Crystal & System & Method & Remark & ²⁹Si Fermi contact term [MHz] & b(²⁹Si) (A∥ = a + 2b) [MHz] \\
\hline
4H-SiC & vacancy-magnesium pair (VSi–MgSi), 4H polytype, charge +1, spin 3/2, on the quasi-cubic site of Si and the quasi-cubic site of Si, about C1 symmetry, nucleus: Si with 4 C at 1.83 to 1.90 Å, 1.83 Å from the atom with the most spin & DD-PBE0 on HSE06 geometries & a state with opposed spins is lower; the ground state is unsure; the isotropic part lacks core polarization & 10.1 & 0.19 \\